We ran HSE06 on a neutral phosphorus-on-antimony antisite defect (site 1 of 3) in In3Ga3PSb5 (Pmm2, orthorhombic) (relative to the pure elements, supercell of 24 atoms) (remark: doubtful: it includes the strain energy of another functional's geometry) and found that its defect formation enthalpy ΔHf is -0.15 eV. When a neutral silver monovacancy in Ag3TaSSe3 (R3m, rhombohedral) (relative to the pure elements, supercell of 32 atoms) is calculated with PET-MAD-S 1.6 (machine-learned potential), the defect formation enthalpy ΔHf is 0.73 eV. We ran HSE06 on a neutral gold monovacancy (next to 6 Au, 2 Ga and 4 Y) in Y3Au7Ga4 (P-1, triclinic) (relative to the pure elements, supercell of 28 atoms) (remark: doubtful: it includes the strain energy of another functional's geometry) and found that its defect formation enthalpy ΔHf is 0.83 eV. We ran MACE-MPA-0 (machine-learned potential) on a neutral La vacancy in BaLa2FeS5 (I4/mcm) (36-atom cell, from the pure elements) and found that its defect formation enthalpy ΔHf is 5.24 eV. When neutral interstitial hydrogen in Mg14NbCu (P-6m2, hexagonal) (relative to the pure elements, supercell of 48 atoms) is calculated with r²SCAN, the defect formation enthalpy ΔHf is -0.33 eV. When a neutral Te-on-Se antisite (site 1 of 2) in Zn4Se3Te (Amm2) (32-atom cell, from the pure elements) is calculated with r²SCAN, the defect formation enthalpy ΔHf is 0.64 eV. When a neutral oxygen monovacancy (site 5 of 5) in Mg2AsPO7 (Cm, monoclinic) (relative to the pure elements, supercell of 55 atoms) is calculated with rev-vdW-DF2 (remark: doubtful: it includes the strain energy of another functional's geometry), the defect formation enthalpy ΔHf is 2.15 eV. We ran r²SCAN on a neutral gold-on-scandium antisite defect (site 2 of 2) in ScAuSi (P-6m2, hexagonal) (relative to the pure elements, supercell of 24 atoms) and found that its defect formation enthalpy ΔHf is 3.22 eV. We ran r²SCAN on a neutral Nb vacancy (next to 2 Ge and 8 Si) in Nb2W2Ge3Si5 (Pmm2) (24-atom cell, from the pure elements) and found that its defect formation enthalpy ΔHf is 4.02 eV. We ran r²SCAN on a neutral scandium-on-manganese antisite defect in spinel Sc2MnS4 (relative to the pure elements, supercell of 28 atoms) (remark: not the ground state) and found that its defect formation enthalpy ΔHf is -1.35 eV. We ran HSE06 on a neutral nitrogen monovacancy in Ti3GeN (Cmcm, orthorhombic) (relative to the pure elements, supercell of 30 atoms) (remark: doubtful: it includes the strain energy of another functional's geometry) and found that its defect formation enthalpy ΔHf is 4.47 eV. When a neutral O interstitial in HfTa5W6 (C2/m) (24-atom cell, from the pure elements) is calculated with PBEsol, the defect formation enthalpy ΔHf is -3.10 eV. When a neutral sodium monovacancy (site 2 of 3) in Na3HgF6 (R3, rhombohedral) (relative to the pure elements, supercell of 30 atoms) is calculated with MACE-MPA-0 (machine-learned potential), the defect formation enthalpy ΔHf is 5.61 eV. When a neutral Hf-on-Pd antisite (site 4 of 4) in Hf2Pd9Sn (P4/mmm) (24-atom cell, from the pure elements) is calculated with PBEsol, the defect formation enthalpy ΔHf is 1.16 eV. When a neutral H interstitial in SrNbO3 (I4/mcm) (30-atom cell, from the pure elements) is calculated with r2SCAN+rVV10, the defect formation enthalpy ΔHf is 1.05 eV. When a neutral chlorine-on-bromine antisite defect in BaClBr (Pnma, orthorhombic) (relative to the pure elements, supercell of 24 atoms) is calculated with LDA (remark: doubtful: it includes the strain energy of another functional's geometry), the defect formation enthalpy ΔHf is -0.20 eV.